Computed values

With r²SCAN+D3(BJ), we obtain for a sheet of Mg2VI6 [P-31m] (1 layer) a largest single-site spin moment (m_max) of 2.785 μ_B.